At the transition-state theory on optB88-vdW//r2SCAN+rVV10 level, the reaction Hf(MeCp)2Me(OMe) → C14H19HfO* + H* (by C-H scission; Hf(MeCp)2Me(OMe) = methoxo(methyl)bis(methylcyclopentadienyl)hafnium) at a full inhibitor layer of 3-hexyne (bound by hexyne → C6H9* + ½ H2; 3.2 per nm²) on pristine Ru(0001) (1.57 nm² supercell, gas pressure 10 Pa) (remark: not checked against measurements; a product has no bond to the surface, and might desorb; assumes that the H is carried off; with estimated vibrations) shows a log10 of the net rate per site in s⁻¹, ignoring competing reactions (150 °C) of -18.2, a log10 of the net rate per site in s⁻¹, ignoring competing reactions (250 °C) of -15.6 and a log10 of the net rate per site in s⁻¹, ignoring competing reactions (350 °C) of -13.8.
At the transition-state theory on r2SCAN+rVV10 level, the reaction Si-H* + MoO2Br2 → Si-Br* + MoHO2Br on Si(100)-(2×1), with one H on each dimer atom (1.18 nm² cell, gas at 10 Pa) (remark: this method missed its lab check on sticking probabilities; with estimated vibrations) shows a log10 of the net rate per site in s⁻¹, ignoring competing reactions (150 °C) of -8.6, a log10 of the net rate per site in s⁻¹, ignoring competing reactions (250 °C) of -7.1, a log10 of the net rate per site in s⁻¹, ignoring competing reactions (350 °C) of -6.1 and a log10 of the net rate per site in s⁻¹, ignoring competing reactions (450 °C) of -5.4.
At the transition-state theory on HSE06-D3(BJ)//r2SCAN+rVV10 level, the reaction [C4H9S]* + MoO2Cl2 → Cl* + [C4H9S]MoO2Cl at a full inhibitor layer of butanethiol (bound by BuSH + OH* → C4H9S* + H2O; 4.1 per nm²) on amorphous WO3 with an OH density of 4.1 nm⁻², as a model of native W oxide (1.46 nm² supercell, gas pressure 10 Pa) (remark: not checked against measurements; from a constrained structure, not a true saddle; one patch of a glass that a learned potential made; the separated products may be too high; with estimated vibrations) shows a log10 of the net rate per site in s⁻¹, ignoring competing reactions (250 °C) of -4.1, a log10 of the net rate per site in s⁻¹, ignoring competing reactions (400 °C) of -3.3 and a log10 of the net rate per site in s⁻¹, ignoring competing reactions (550 °C) of -2.8.
According to transition-state theory on HSE06-D3(BJ)//r2SCAN+rVV10, the reaction Ge-H* + SiH2Cl2 → Ge-Cl* + SiH3Cl on Si0.5Ge0.5(100)-(2×1) slab with one H adsorbed on each atom of the surface dimers (1.22 nm² supercell, gas pressure 10 Pa) (remark: r2SCAN+rVV10 missed its lab check on sticking probabilities; one random arrangement of the alloy) has a log10 of the net rate per site in s⁻¹, ignoring competing reactions (150 °C) of -11.0, a log10 of the net rate per site in s⁻¹, ignoring competing reactions (250 °C) of -8.8, a log10 of the net rate per site in s⁻¹, ignoring competing reactions (350 °C) of -7.2 and a log10 of the net rate per site in s⁻¹, ignoring competing reactions (450 °C) of -6.1.
According to transition-state theory on r2SCAN+rVV10, the reaction [C2H3O2]* + MoOCl4 → Cl* + [C2H3O2]MoOCl3* at a full inhibitor layer of acetic acid (bound by AcOH → C2H3O2* + ½ H2; 5.6 per nm²) on bare TiN(100) (1.78 nm² cell, gas at 10 Pa) (remark: not checked against measurements; an unconfirmed saddle; each molecule is taken to wait as the bound ion; the adsorbed precursor is ionized, so this holds only at about one per cell; the product can fall back, so it assumes a further step that takes 1 s; with estimated vibrations) has a log10 of the net rate per site in s⁻¹, ignoring competing reactions (250 °C) of -10.2, a log10 of the net rate per site in s⁻¹, ignoring competing reactions (400 °C) of -6.0 and a log10 of the net rate per site in s⁻¹, ignoring competing reactions (550 °C) of -5.3.
According to transition-state theory on ωB97M-V//r2SCAN+rVV10, the reaction Ru(tmm)(CO)3 → Ru(tmm)(CO)2* + CO (Ru(tmm)(CO)3 = tricarbonyl(trimethylenemethane)ruthenium) at a full inhibitor layer of acetic acid (bound by AcOH + OH* → C2H3O2* + H2O; 3.4 per nm²) on amorphous SiO2 with 4.1 OH per 100 Å² of surface (1.45 nm² supercell, gas pressure 10 Pa) (remark: not checked against measurements; from a constrained structure, not a true saddle; one patch of a glass that a learned potential made; the constraint may raise the top; the slab has a lower form; with estimated vibrations) has a log10 of the net rate per site in s⁻¹, ignoring competing reactions (150 °C) of -14.7, a log10 of the net rate per site in s⁻¹, ignoring competing reactions (250 °C) of -12.2 and a log10 of the net rate per site in s⁻¹, ignoring competing reactions (350 °C) of -10.5.
According to transition-state theory on optB88-vdW//r2SCAN+rVV10, the reaction Ru(dmpd)2 → C14H21Ru* + H* (by C-H scission, on the surface's metal atoms; Ru(dmpd)2 = bis(2,4-dimethylpentadienyl)ruthenium) on bare cubic TaN(100), distorted (1.54 nm² supercell, gas pressure 10 Pa) (remark: r2SCAN+rVV10 missed its lab check on sticking probabilities; includes a rearrangement of the surface; its electronic state is in doubt; other bonds change too; the adsorbed molecule has a nearly broken bond; the ideal slab's distortion is peculiar to this cell) has a log10 of the net rate per site in s⁻¹, ignoring competing reactions (150 °C) of 4.2, a log10 of the net rate per site in s⁻¹, ignoring competing reactions (250 °C) of 4.1, a log10 of the net rate per site in s⁻¹, ignoring competing reactions (350 °C) of 4.1 and a log10 of the net rate per site in s⁻¹, ignoring competing reactions (450 °C) of 4.1.
According to transition-state theory on rev-vdW-DF2//r2SCAN+rVV10, the reaction GeH4 → GeH3* + H* on dimerized Ge(100)-(2×1) surface saturated with one H atom per dimer atom (1.28 nm² supercell, gas pressure 10 Pa) (remark: this method missed its lab check on sticking probabilities; with estimated vibrations) has a log10 of the net rate per site in s⁻¹, ignoring competing reactions (150 °C) of -15.3, a log10 of the net rate per site in s⁻¹, ignoring competing reactions (250 °C) of -11.8, a log10 of the net rate per site in s⁻¹, ignoring competing reactions (350 °C) of -9.7 and a log10 of the net rate per site in s⁻¹, ignoring competing reactions (450 °C) of -9.5.
According to transition-state theory on ωB97M-V//r2SCAN+rVV10, the reaction OH* + aniline → NHPh* + H2O on hydroxylated monoclinic HfO2(-111) surface with 2.3 terminal and 2.3 bridging OH groups per nm² (1.31 nm² supercell, gas pressure 10 Pa) (remark: r2SCAN+rVV10 missed its lab check on sticking probabilities; a lower path may exist; an unconfirmed saddle; with estimated vibrations) has a log10 of the net rate per site in s⁻¹, ignoring competing reactions (150 °C) of -5.5, a log10 of the net rate per site in s⁻¹, ignoring competing reactions (250 °C) of -1.3, a log10 of the net rate per site in s⁻¹, ignoring competing reactions (350 °C) of 1.3 and a log10 of the net rate per site in s⁻¹, ignoring competing reactions (450 °C) of 1.6.
At the transition-state theory on optB88-vdW//r2SCAN+rVV10 level, the reaction O-H* + Ru(PhEt)(Et-chd) → O-Ru(Et-chd)(PhEt·H)* (Ru(PhEt)(Et-chd) = (1-ethyl-1,4-cyclohexadiene)(ethylbenzene)ruthenium) on β-Si3N4(0001) surface terminated with 6.0 OH nm⁻² and 6.0 NH nm⁻² (1.50 nm² supercell, gas pressure 10 Pa) (remark: r2SCAN+rVV10 missed its lab check on sticking probabilities; a lower path may exist; the product can fall back, so it assumes a further step that takes 1 s; the slab has a lower form; with estimated vibrations) shows a log10 of the net rate per site in s⁻¹, ignoring competing reactions (150 °C) of -12.8, a log10 of the net rate per site in s⁻¹, ignoring competing reactions (250 °C) of -13.5, a log10 of the net rate per site in s⁻¹, ignoring competing reactions (350 °C) of -13.9 and a log10 of the net rate per site in s⁻¹, ignoring competing reactions (450 °C) of -14.2.
According to transition-state theory on rev-vdW-DF2//r2SCAN+rVV10, the reaction MoO2Cl2 → MoCl* + O* + O* + Cl* (in which further bonds part too) on pristine W(110) (1.13 nm² supercell, gas pressure 10 Pa) (remark: this method missed its lab check on sticking probabilities; a higher saddle may lie on the way; a lower path may exist; other bonds change too; the adsorbed molecule has a nearly broken bond; with estimated vibrations) has a log10 of the net rate per site in s⁻¹, ignoring competing reactions (150 °C) of 4.3, a log10 of the net rate per site in s⁻¹, ignoring competing reactions (250 °C) of 4.2, a log10 of the net rate per site in s⁻¹, ignoring competing reactions (350 °C) of 4.2 and a log10 of the net rate per site in s⁻¹, ignoring competing reactions (450 °C) of 4.1.
At the transition-state theory on r2SCAN+rVV10 level, the reaction CoCp2 → Co(C5H5)* + C5H5* (CoCp2 = bis(cyclopentadienyl)cobalt) on pristine Cu(111) (0.88 nm² supercell, gas pressure 10 Pa) (remark: this method missed its lab check on sticking probabilities; a higher saddle may lie on the way; an unconfirmed saddle; crowded by its periodic images; the product can fall back, so it assumes a further step that takes 1 s; with estimated vibrations) shows a log10 of the net rate per site in s⁻¹, ignoring competing reactions (150 °C) of -1.7, a log10 of the net rate per site in s⁻¹, ignoring competing reactions (250 °C) of -1.3, a log10 of the net rate per site in s⁻¹, ignoring competing reactions (350 °C) of -1.3 and a log10 of the net rate per site in s⁻¹, ignoring competing reactions (450 °C) of -2.8.
At the transition-state theory on rev-vdW-DF2//r2SCAN+rVV10 level, the reaction HfI4 → HfI3* + I* (with one of the surface's OH pulled off it and onto the Hf in the product's settled form) on Cu2O(100) with 5.6 bridging OH per nm² (a model of copper's native oxide) (1.43 nm² cell, gas at 10 Pa) (remark: this method missed its lab check on sticking probabilities; a lower path may exist; includes a rearrangement of the surface; the saddle covers only part of the step) shows a log10 of the net rate per site in s⁻¹, ignoring competing reactions (150 °C) of 4.0, a log10 of the net rate per site in s⁻¹, ignoring competing reactions (250 °C) of 3.9, a log10 of the net rate per site in s⁻¹, ignoring competing reactions (350 °C) of 3.8 and a log10 of the net rate per site in s⁻¹, ignoring competing reactions (450 °C) of 1.9.
At the transition-state theory on optB88-vdW//r2SCAN+rVV10 level, the reaction Mo(CO)6 → Mo(CO)6* (between the inhibitors) at a full inhibitor layer of pyridine (bound by pyridine → C5H4N* + ½ H2; 4.6 per nm²), less one molecule per cell, on pristine Mo(110) (1.54 nm² supercell, gas pressure 10 Pa) (remark: not checked against measurements; from a constrained structure, not a true saddle; other bonds change too; the product can fall back, so it assumes a further step that takes 1 s; the top may be a constrained point on the way into the layer; with estimated vibrations) shows a log10 of the net rate per site in s⁻¹, ignoring competing reactions (150 °C) of 1.1, a log10 of the net rate per site in s⁻¹, ignoring competing reactions (250 °C) of 0.2 and a log10 of the net rate per site in s⁻¹, ignoring competing reactions (350 °C) of -2.0.
According to transition-state theory on r2SCAN+rVV10, the reaction C3H9OSi* + H* → C3H10OSi at a full inhibitor layer of (dimethylamino)trimethylsilane (bound by SiMe3(NMe2) + H* → SiC3H9* + C2H7N; 2.7 per nm²) on amorphous Al2O3 with 7.2 OH per 100 Å² of surface (1.11 nm² supercell) (remark: this method missed its lab check on layers' densities and losses; one patch of a glass that a learned potential made; the slab has a lower form) has a log10 of the net rate per site in s⁻¹, ignoring competing reactions (150 °C) of 0.8, a log10 of the net rate per site in s⁻¹, ignoring competing reactions (250 °C) of 4.3, a log10 of the net rate per site in s⁻¹, ignoring competing reactions (350 °C) of 6.6 and a log10 of the net rate per site in s⁻¹, ignoring competing reactions (450 °C) of 8.3.
At the transition-state theory on optB88-vdW//r2SCAN+rVV10 level, the reaction [C6H5N]H* + Hf(NMe2)4 → [C6H5N]Hf(NMe2)3* + HNMe2 (Hf(NMe2)4 = tetrakis(dimethylamido)hafnium) at a full inhibitor layer of aniline (bound by aniline → C6H6N* + H*; 4.5 per nm²), less one molecule per cell, on bare C54-TiSi2(001) (1.57 nm² cell, gas at 10 Pa) (remark: not checked against measurements; other bonds change too; the slab has a lower form; with estimated vibrations) shows a log10 of the net rate per site in s⁻¹, ignoring competing reactions (150 °C) of -16.5, a log10 of the net rate per site in s⁻¹, ignoring competing reactions (250 °C) of -14.8 and a log10 of the net rate per site in s⁻¹, ignoring competing reactions (350 °C) of -13.5.
At the transition-state theory on HSE06-D3(BJ)//r2SCAN+rVV10 level, the reaction [C5H7O2]* + Hf(NMe2)4 → NMe2* + [C5H7O2]Hf(NMe2)3* (Hf(NMe2)4 = tetrakis(dimethylamido)hafnium) at a full inhibitor layer of acetylacetone (enol) (bound by Hacac + OH* → C5H7O2* + H2O; 3.1 per nm²) on amorphous Ta2O5 with 4.7 OH per nm² (1.27 nm² cell, gas at 10 Pa) (remark: not checked against measurements; a product has no bond to the surface, and might desorb; an unconfirmed saddle; one patch of a glass that a learned potential made; other bonds change too; the slab has a lower form; with estimated vibrations) shows a log10 of the net rate per site in s⁻¹, ignoring competing reactions (150 °C) of -21.2, a log10 of the net rate per site in s⁻¹, ignoring competing reactions (250 °C) of -18.4 and a log10 of the net rate per site in s⁻¹, ignoring competing reactions (350 °C) of -16.6.
According to transition-state theory on ωB97M-V//r2SCAN+rVV10, the reaction O-H* + hexyne → O-(hexyne·H)* (hexyne = 3-hexyne) on hydroxylated (-111) surface of monoclinic ZrO2, with 4.5 bridging OH groups per nm² (1.33 nm² supercell, gas pressure 10 Pa) (remark: r2SCAN+rVV10 missed its lab check on sticking probabilities; a lower path may exist; the product can fall back, so it assumes a further step that takes 1 s) has a log10 of the net rate per site in s⁻¹, ignoring competing reactions (150 °C) of -6.6, a log10 of the net rate per site in s⁻¹, ignoring competing reactions (250 °C) of -5.9, a log10 of the net rate per site in s⁻¹, ignoring competing reactions (350 °C) of -7.1 and a log10 of the net rate per site in s⁻¹, ignoring competing reactions (450 °C) of -8.2.
At the transition-state theory on rev-vdW-DF2//r2SCAN+rVV10 level, the reaction aniline → C6H6N* + H* (by C-H scission) on bare (110) face of RuO2 (1.18 nm² supercell, gas pressure 10 Pa) (remark: this method missed its lab check on sticking probabilities; its electronic state is in doubt; r2SCAN+rVV10's magnetism here may be an artefact; the product can fall back, so it assumes a further step that takes 1 s; with estimated vibrations) shows a log10 of the net rate per site in s⁻¹, ignoring competing reactions (150 °C) of 0.0, a log10 of the net rate per site in s⁻¹, ignoring competing reactions (250 °C) of 0.1, a log10 of the net rate per site in s⁻¹, ignoring competing reactions (350 °C) of 0.1 and a log10 of the net rate per site in s⁻¹, ignoring competing reactions (450 °C) of 0.1.
According to transition-state theory on HSE06-D3(BJ)//r2SCAN+rVV10, the reaction [C6H6N]* + MoO2Cl2 → Cl* + [C6H6N]MoO2Cl at a full inhibitor layer of aniline (bound by aniline + OH* → C6H6N* + H2O; 2.7 per nm²) on amorphous TiO2 with 4.1 OH per 100 Å² of surface (1.46 nm² supercell, gas pressure 10 Pa) (remark: not checked against measurements; an unconfirmed saddle; one patch of a glass that a learned potential made; with estimated vibrations) has a log10 of the net rate per site in s⁻¹, ignoring competing reactions (250 °C) of 3.3, a log10 of the net rate per site in s⁻¹, ignoring competing reactions (400 °C) of 4.0 and a log10 of the net rate per site in s⁻¹, ignoring competing reactions (550 °C) of 3.7.